## ZrSi2O6 in C222, +1.2% biaxial strain in the (001) plane
PBE0@PBE results
theoretical band gap: 7.53 eV

## Y2Sc2GaN5 (yttrium scandium gallium nitride) in I4/mmm
PET-OMAD-S (machine-learned potential) results
incompressibility: 175 GPa

## CrWN2 (chromium tungsten nitride) in R-3m
GGA-PBEsol results
remark: not the ground state
net magnetic moment μ: 0.67 μ_B/atom

## double perovskite Ba2FeWO6 in Fm-3m, (001) in-plane biaxial strain of +2%, no out-of-plane cell relaxation
GGA-PBEsol results
nearest-neighbor distance averaged over all atoms: 2.155 Å
min. O–1NN distance: 1.952 Å
maximum distance from O to its first-shell neighbors: 2.160 Å

## intermetallic AgCu2Al in R3m
MACE-MPA-0 (machine-learned potential) results
G_Hill: 36.09 GPa
E_Hill: 96.74 GPa
elastic stiffness c11: 153.5 GPa
elastic stiffness c12: 79.54 GPa
elastic stiffness c13: 65.98 GPa
elastic stiffness c33: 178.7 GPa

## cubic SrTiO3 in Pm-3m, started as Pmmm
MACE-MPA-0 (machine-learned potential) results
incompressibility: 174 GPa
measured: bulk modulus = 176 GPa (298 K, isothermal)

## intermetallic PtAgSn2 in P-3m1, at the lattice parameters of PtCuSn2
r²SCAN results
electronic DOS in a window of about ±0.2 eV centered on the Fermi energy: 0.377 states/eV per atom
Fermi velocity averaged over the Fermi surface: 8.853 10⁵ m/s

## AlGaP2S8 in C2
GGA-PBEsol results
incompressibility: 23 GPa